DFT results

| Compound | Symmetry | Theory | Result |
|---|---|---|---|
| orthorhombic B2MnV3 | Amm2, No. 38 | r²SCAN | volume 10.3 Å³ per atom |
| Lu2CuTiO6 | Pmc21 | r2SCAN+U | total magnetic moment per atom 0.00 Bohr magnetons per atom |
| tetragonal Br6Cs2Nb | I4/mmm, No. 139 | r2SCAN+rVV10 | volume 34.1 Å³ per atom |
| rhombohedral InNbO3 | R3m, No. 160 | HSE06 | computed smallest direct band-gap energy Eg,dir 1.52 eV |
| orthorhombic Br2Pt3S2 | Immm, No. 71 | HSE06+D3 | computed smallest direct band-gap energy Eg,dir 1.95 eV; density 9.16 g/cm³; energy above the lowest-energy combination of other phases 3 meV atom⁻¹ |
| tetragonal GdO4Pa | I4_1/amd, No. 141 | PBE | total magnetic moment per atom 0.00 Bohr magnetons per atom |
| K3SbS3 | R3c | r²SCAN | computed electronic band gap 2.94 eV |
| orthorhombic CuF2FeP2Sr2 | Pccm, No. 49 | r²SCAN | volume 17.2 Å³ per atom |
| CuPtO2 | Pmmm | r²SCAN | largest atomic magnetic moment 0.41 μB; μ0M 0.00 T; unsigned degree of spin polarisation at EF 0.0 %; energy of the lowest non-ferromagnetic order relative to the ferromagnetic state -14 meV per magnetic atom |
| monoclinic Ba4CdP4Zn | Cm, No. 8 | r2SCAN+rVV10 | volume 29.8 Å³ per atom |
| rhombohedral indium triphosphide | R-3m, No. 166 | PBE | density 4.15 g/cm³; E_coh 3.27 eV/atom; density of states at the Fermi level 0.156 per eV per atom |
| trigonal Ag2S3Zr | P31m, No. 157 | HSEsol | volume 20.9 Å³ per atom |